Simulation summary

r2SCAN meta-GGA predicts that YRh3Cu2 (P6/mmm, no. 191) has a reflectance (450 nm) of 62 %, a reflectance (550 nm) of 68 %, a reflectance (633 nm) of 68 % and a reflectance (650 nm) of 68 %. r2SCAN meta-GGA gives Na2Au2Zn (Immm, no. 71) a reflectance (450 nm) of 59 %, a reflectance (550 nm) of 60 %, a reflectance (633 nm) of 70 % and a reflectance (650 nm) of 72 %. r2SCAN meta-GGA predicts that LaIrPt (P-6m2) has a reflectance (450 nm) of 56 %, a reflectance (550 nm) of 56 %, a reflectance (633 nm) of 58 % and a reflectance (650 nm) of 58 %. r2SCAN+rVV10 gives Y8Sn3SbTe4 (R-3m, no. 166) a reflectance (450 nm) of 35 %, a reflectance (550 nm) of 37 %, a reflectance (633 nm) of 39 % and a reflectance (650 nm) of 39 %. r2SCAN meta-GGA gives Rh6Sn5B2 (P-62m, no. 189) a reflectance (450 nm) of 45 %, a reflectance (550 nm) of 47 %, a reflectance (633 nm) of 50 % and a reflectance (650 nm) of 49 %. r2SCAN meta-GGA predicts that ZrV6Sn6 (P6/mmm) has a reflectance (450 nm) of 45 %, a reflectance (550 nm) of 49 %, a reflectance (633 nm) of 50 % and a reflectance (650 nm) of 50 %. r2SCAN meta-GGA predicts that Ni5IrGa6 (C2/m, no. 12) has a reflectance (450 nm) of 45 %, a reflectance (550 nm) of 43 %, a reflectance (633 nm) of 45 % and a reflectance (650 nm) of 46 %. r2SCAN+rVV10 gives CuBr3 (P-1, no. 2) a reflectance (450 nm) of 34 %, a reflectance (550 nm) of 29 %, a reflectance (633 nm) of 34 % and a reflectance (650 nm) of 35 %.